According to HSE06 + spin-orbit coupling, electrons in CaAg2SiTe4 (space group I-42m) has a Seebeck coefficient at 600 K (doping 1e+18 per cm³) of -559 μV/K, a Seebeck coefficient at 600 K (doping 1e+19 per cm³) of -366 μV/K, a Seebeck coefficient at 600 K (doping 1e+20 per cm³) of -199 μV/K and a Seebeck coefficient at 600 K (doping 1e+21 per cm³) of -86 μV/K.
According to HSE06 + spin-orbit coupling, holes in Ca4Cu3Zn2P5 (space group P63/mmc) has a Seebeck coefficient at 600 K (doping 1e+18 per cm³) of 458 μV/K, a Seebeck coefficient at 600 K (doping 1e+19 per cm³) of 296 μV/K and a Seebeck coefficient at 600 K (doping 1e+20 per cm³) of 106 μV/K.
According to r²SCAN + spin-orbit coupling, electrons in Ca3LaRhO6 (space group R-3c) has a highest power factor over relaxation time (300 K) of 25 ×10¹⁰ W/(m K² s), a highest power factor over relaxation time (600 K) of 33 ×10¹⁰ W/(m K² s) and a highest power factor over relaxation time (900 K) of 34 ×10¹⁰ W/(m K² s).
At the r²SCAN + spin-orbit coupling level, LaTaON2 (space group Fmmm) (remark: The undoped crystal's own electrons and holes change the coefficient by 10 μV/K or more up to 10¹⁹ per cm³ at 900 K, and the second set's often at heavier doping and lower temperature too. Those values hang on the gap, and on giving electrons and holes the same relaxation time. r2SCAN usually makes a gap too narrow. HSE06 gives these bands a gap of 1.60 eV) shows a undoped Seebeck coefficient with scattering by density of states (600 K) of -632 μV/K and a undoped Seebeck coefficient with scattering by density of states (900 K) of -456 μV/K.
At the r²SCAN + spin-orbit coupling level, conduction electrons in antiperovskite Yb3PbO (remark: The undoped crystal's own electrons and holes change the coefficient by 10 μV/K or more up to 10²¹ per cm³ at 300 K, up to 10²¹ at 600 K and up to 10²¹ at 900 K, and the second set's often at heavier doping and lower temperature too. Those values hang on the overlap, and on giving electrons and holes the same relaxation time. r2SCAN can close a real gap) shows a Seebeck coefficient at 600 K (doping 1e+18 per cm³) of -82 μV/K, a Seebeck coefficient at 600 K (doping 1e+19 per cm³) of -82 μV/K, a Seebeck coefficient at 600 K (doping 1e+20 per cm³) of -82 μV/K and a Seebeck coefficient at 600 K (doping 1e+21 per cm³) of -77 μV/K.
At the r²SCAN + spin-orbit coupling level, p-type carriers in Hg4Te3S (space group P-4m2) (remark: The undoped crystal's own electrons and holes change the coefficient by 10 μV/K or more up to 10¹⁹ per cm³ at 300 K, up to 10²⁰ at 600 K and up to 10²⁰ at 900 K, and the second set's often at heavier doping and lower temperature too. Those values, of which some even have their sign reversed, hang on the gap, and on giving electrons and holes the same relaxation time. r2SCAN usually makes a gap too narrow. HSE06 gives these bands a gap of 0.02 eV) shows a Seebeck coefficient at 300 K (doping 1e+18 per cm³) of -25 μV/K, a Seebeck coefficient at 300 K (doping 1e+19 per cm³) of 142 μV/K, a Seebeck coefficient at 300 K (doping 1e+20 per cm³) of 95 μV/K and a Seebeck coefficient at 300 K (doping 1e+21 per cm³) of 25 μV/K.
According to r²SCAN+U, NaCaMn2(HPO4)2(PO4) (space group C2/c) (at 600 K) has a lattice thermal conductivity (a) of 1.6 W/(m K), a lattice thermal conductivity (b) of 1.6 W/(m K) and a lattice thermal conductivity (c) of 1.6 W/(m K).
According to r²SCAN, AlVO4 (aluminium orthovanadate) (space group C2/m) (temperature: 300 K) has a lattice thermal conductivity of 15 W/(m K), an isotopically pure lattice thermal conductivity of 15 W/(m K), a lattice thermal conductivity in 100 nm grains of 8.7 W/(m K), a lattice thermal diffusivity of 5.6 mm²/s, an isochoric heat capacity of 2.66 MJ/(m³ K) and a heat capacity weighted anharmonic linewidth percent of frequency of 1.5.
According to r²SCAN and r²SCAN+rVV10, the rubidium indium sulfide RbInS2 (space group I4/mcm) has a static dielectric constant of 7.6.
At the r²SCAN level, zinc-blende ZnS shows a band gap's slope at 300 K (by vibrations at a fixed lattice) of -0.45 meV/K, a band gap's zero point shift (by vibrations at a fixed lattice) of -103 meV and a band gap's shift at 300 K (by vibrations at a fixed lattice) of -194 meV.
According to r²SCAN + spin-orbit coupling, the lithium barium magnesium silicide Li2BaMg2Si2 (space group R-3m) (remark: The undoped crystal's own electrons and holes change the coefficient by 10 μV/K or more up to 10²⁰ per cm³ at 300 K, up to 10²⁰ at 600 K and up to 10²⁰ at 900 K, and the second set's often at heavier doping and lower temperature too. Those values, of which some even have their sign reversed, hang on the overlap, and on giving electrons and holes the same relaxation time. r2SCAN can close a real gap. HSE06 gives these bands no gap) has a undoped Seebeck coefficient with scattering by density of states (300 K) of -12 μV/K, a undoped Seebeck coefficient with scattering by density of states (600 K) of -16 μV/K and a undoped Seebeck coefficient with scattering by density of states (900 K) of -19 μV/K.
At the r²SCAN level, CaCoOS (space group P63mc) shows a nearest neighbours (Co–O) of 1.86 Å, a nearest neighbours (Ca–O) of 2.27 Å and a nearest neighbours (Co–S) of 2.30 Å.
At the r²SCAN level, ScNbO4 (space group C2/c) shows an electron Frohlich coupling of 3.37, an electron polaron binding of 264 meV, an electron polaron mass of 4.9 m_e and a mean longitudinal polar phonon of 74 meV.
According to HSE06 + spin-orbit coupling, p-type carriers in rhodium tin boride Rh6Sn5B2 (space group P-62m) has a Seebeck coefficient at 900 K (doping 1e+18 per cm³) of 4 μV/K, a Seebeck coefficient at 900 K (doping 1e+19 per cm³) of 4 μV/K, a Seebeck coefficient at 900 K (doping 1e+20 per cm³) of 5 μV/K and a Seebeck coefficient at 900 K (doping 1e+21 per cm³) of 8 μV/K.
According to r²SCAN+rVV10, the barium silver zinc phosphide Ba3Ag2Zn2P4 (space group P-3m1) has a mean on site force constant (Ba) of 74 N/m, a mean on site force constant (Ag) of 86 N/m, a mean on site force constant (Zn) of 56 N/m and a mean on site force constant (P) of 100 N/m.
At the r²SCAN level, the yttrium gallium sulfide YGaS3 (space group Ama2) shows a powder d of 7.67 pm/V, a largest d with pump and harmonic polarised alike of 11.3 pm/V and a Miller ratio of 0.118 pm/V.